DFT results

We ran HSE06 on Ba1 Se4 Tm2 [Pnma] (remark: 4f levels left out) and found that its calculated smallest direct band-gap energy E_g,dir is 2.10 eV.
We ran HSE06 on Ba2 S8 Sn3 [C2/m] and found that its calculated smallest direct band-gap energy E_g,dir is 2.16 eV and its calculated band gap with SOC is 1.91 eV.
When Na2MgSiO4 [Pc] is calculated with HSE06, the calculated smallest direct band-gap energy E_g,dir is 5.83 eV.
When FeSb3C8N8H20F24 [P1] is calculated with HSE06+D3, the calculated smallest direct band-gap energy E_g,dir is 3.94 eV, the volumetric mass density is 2.54 g/cm3 and the E_compound − E_competing phases is 228 meV atom⁻¹.
When Na2TeO4 [Pbcn] is calculated with HSE06, the calculated smallest direct band-gap energy E_g,dir is 4.00 eV, the calculated band gap with SOC is 4.01 eV, the volumetric mass density is 4.32 g/cm3 and the E_compound − E_competing phases is 11 meV atom⁻¹. Measurements on it find a density of 4.28 g/cm³ (orthorhombic, measured density).
We ran r2SCAN on Co1 Cr2 Se4 [C2/m] and found that its calculated smallest direct band-gap energy E_g,dir is 0.64 eV.
When Er2 O7 Sn2 [Fd-3m] is calculated with HSE06 (remark: 4f levels left out), the calculated smallest direct band-gap energy E_g,dir is 4.57 eV and the calculated band gap with SOC is 4.56 eV.
We ran HSE06 on La2 O4 Zn1 [Pnma] and found that its calculated smallest direct band-gap energy E_g,dir is 4.40 eV.